DFT results

Within r2SCAN+SOC, Hg2SSe in #166 (remark: doubtful: it includes the strain energy of another functional's geometry) is found to have an energy relative to the Amm2 phase of -79.44 meV per atom.
SrZrO3 in #99 was studied in PBE, where its energy relative to the Amm2 phase equals -0.60 meV per atom.
PbZrO3 in Pnma was studied in PBEsol, where its energy relative to the Amm2 phase equals -3.52 meV per atom.
Within rigid-ion Morse (force field), cubic SrTiO3 in Pm-3m is found to have an energy relative to the Amm2 phase of 0.00 meV per atom.
tetragonal perovskite BaTiO3 was studied in LDA (remark: doubtful: it includes the strain energy of another functional's geometry), where its energy relative to the Amm2 phase equals -0.58 meV per atom.
Within PBEsol, Sr2ZrTiO6 in #87 is found to have an energy relative to the Amm2 phase of -30.40 meV per atom.
rhombohedral double perovskite Ba2BiTaO6 was studied in LDA (remark: doubtful: it includes the strain energy of another functional's geometry), where its energy relative to the Amm2 phase equals -150.0 meV per atom.
BaSrZr2O6 in #123 was studied in SevenNet-0 (machine-learned potential), where its energy relative to the Amm2 phase equals 0.77 meV per atom.
Pb2ZrTiO6 in P4mm was studied in SevenNet-l3i5 (machine-learned potential), where its energy relative to the Amm2 phase equals -13.44 meV per atom.